Simulation summary

1. wurtzite AlN in P63mc, Be on Al's site next to S on N's site, charge +1, spin 1/2, about Cs symmetry, nucleus: Al with 4 N at 1.89 to 1.90 Å, 1.9 Å from the atom with the most spin: HSE06 (remark: the isotropic part lacks core polarization) principal ²⁷Al hyperfine value (smallest in size) -25.4 MHz, principal ²⁷Al hyperfine value (middle in size) -27.5 MHz, principal ²⁷Al hyperfine value (largest in size) -28.2 MHz
2. alpha-Al2O3 in R-3c, interstitial Ru, charge 0, spin 1, about S6 symmetry, nucleus: Al with 6 O at 1.84 to 2.13 Å and 1 Ru at 2.20 Å, 2.2 Å from the atom with the most spin, mean of 2 alike: HSE06 (remark: the ground state is unsure; the isotropic part lacks core polarization) principal ²⁷Al hyperfine value (smallest in size) -24.8 MHz, principal ²⁷Al hyperfine value (middle in size) -27.2 MHz, principal ²⁷Al hyperfine value (largest in size) -27.2 MHz